tetragonal LaNiSb (I4₁md) was studied in r2SCAN, where its plasma frequency equals 1.94 eV, its root-mean-square Fermi velocity equals 2.52 ×10⁵ m/s, its ρ_0 × λ equals 35.7 ×10⁻¹⁶ Ω m², its plasma frequency along the direction where it is lowest equals 1.32 eV, its maximum Drude plasma frequency equals 2.18 eV and its product of resistivity and electron mean free path along the most favourable axis equals 27.9 ×10⁻¹⁶ Ω m².
Within r2SCAN+rVV10, tetragonal SrCuAgSb₂ (I4̄m2) is found to have a plasma frequency of 3.34 eV, a root-mean-square Fermi velocity of 5.09 ×10⁵ m/s, a ρ_0 × λ of 25.2 ×10⁻¹⁶ Ω m², a plasma frequency along the direction where it is lowest of 3.31 eV, a maximum Drude plasma frequency of 3.35 eV and a product of resistivity and electron mean free path along the most favourable axis of 23.2 ×10⁻¹⁶ Ω m².